DFT results

amorphous InGaZnO4 of low density (4.75 g/cm³), In atom (neighbours O at 2.02, 2.04, 2.10, 2.17 and 2.39 Å; nearest metal Zn at 2.95 Å; 4.6 Å from the defect) at interstitial H (charge 0; as H on metal; nearest metals In at 1.8 Å, Ga at 3.0 Å, Ga at 3.6 Å, Zn at 3.6 Å and Zn at 4.3 Å); HSE06 on r²SCAN geometries (remark: a learned potential made the glass; the structure isn't a minimum in HSE06; this method's Ga and In couplings were 30 to 70% too small in two measured radicals; the isotropic part lacks core polarization; this form is never the stable one in HSE06); Fermi contact term for ¹¹⁵In -76.1 MHz; principal ¹¹⁵In hyperfine coupling constant of least magnitude -64.8 MHz; intermediate-magnitude principal value of the ¹¹⁵In hyperfine tensor -81.1 MHz; largest-magnitude principal value of the ¹¹⁵In hyperfine tensor -82.4 MHz